Computed values

amorphous Ga-Zn oxide (Ga:Zn = 2:1), Zn atom (bonded to 4 O; 2.55 Å from the defect) at interstitial H (charge -1; as a hydroxyl; nearest metals Zn at 2.6 Å, Zn at 2.6 Å, Zn at 2.6 Å, Zn at 2.7 Å and Zn at 2.7 Å)
functional: r²SCAN
remark: not checked against measurements; a learned potential made the glass; metals trap two of the electrons, and in HSE06 such forms are almost never as stable as charge +1; includes a lasting rearrangement of the glass; without the cell's charged background, about 0.2 eV higher per unit of positive charge; with the core hole its sign may differ
initial-state ΔBE(Zn 1s) vs. the Zn mean in the defect-free film: -0.15 eV
initial-state Zn 1s core-level binding energy shift relative to the same atom in the defect-free structure: 0.10 eV

rock-salt TaC
functional: r²SCAN + Boltzmann transport with electron-phonon scattering
remark: this method missed its lab check on Hall coefficients for a constant mean free path; the phonons aren't converged
weak-field ordinary Hall coefficient at 295 K: -1.07 ×10⁻¹⁰ m³/C
Hall mobility limited by electron-phonon scattering at T = 295 K: 5.1 cm2/V·s

t-phase HfO2 (space group P42/nmc), epitaxially strained to the (011) plane of the polar phase at +2% biaxial strain, in its own lowest-energy orientation
functional: r²SCAN+rVV10
remark: the tetragonal cell is distorted, and is tetragonal only on average
CN_eff(Hf): 6.1
average bond distance of Hf to its bonded neighbors: 2.115 Å
CN_eff(O): 3.1
average bond distance of O to its bonded neighbors: 2.117 Å

monoclinic ZrO2 in P21/c, N on the O site adjacent to an O vacancy, charge-state-specific ground-state geometry
functional: DD-r²SCAN
remark: not checked against measurements
ΔV_rel (q = -1, EF = EV): 2.2 Å3
charge-state -1 relaxation volume, Fermi level pinned to the conduction band edge: 1.9 Å3
slope of defect formation energy vs. (001) biaxial tensile strain, charge state -1, Fermi level at VBM: -61 meV/%
first derivative of the defect formation energy with respect to tensile strain, [100] uniaxial stress, q = -1, Fermi level pinned at the top of the valence band: -62 meV/%